| compound | symmetry | system | functional | calculated band gap [eV] |
|---|---|---|---|---|
| calcium tungsten oxide (CaWO4) | I41/amd, #141 | - | DFT (LDA) | 4.4 |
| ScZrPtPd | - | slab model of the (110) surface, thickness ≈ 9 Å, Ni substituted for the outermost Pd | DFT-HSE06 | 0.0 |
| (100)-oriented Mg2InBi surface | Pmmn, #59 | 10.6 Å slab | vdW-DF3-opt1 | 0.0 |
| (110)-oriented Ta5Ru surface | P4/mmm, #123 | 4.5 Å slab | HSEsol+SOC | 0.0 |
| BaPdGeSi2 | I4mm | - | DFT-HSE06 | 0.0 |
| (010)-oriented PdNiSn4 surface | P21/c, #14 | 7.0 Å slab | r2SCAN+rVV10 | 0.0 |
| LaTiMnB2 | F222, #22 | - | DFT-PBEsol | 0.0 |
| PbSnSe2 | R-3m | (11-20) surface, 6.4 Å film | DFT-PBEsol | 0.0 |
| Al5GaP2As4 | C2, #5 | - | DFT-HSE06 | 0.0 |
| trilithium arsenide (Li3As) | P63/mmc, #194 | (0001)-oriented surface, 15.6 Å slab | DFT-HSE06 | 1.5 |
| Ir2In5 | - | (001) film, about 11 Å thick, with Ga for the outermost In | DFT-HSE06 | 0.0 |
| (11-20)-oriented La2RuAlO6 surface | R-3, #148 | 5.5 Å slab | DFT-PBEsol | 0.8 |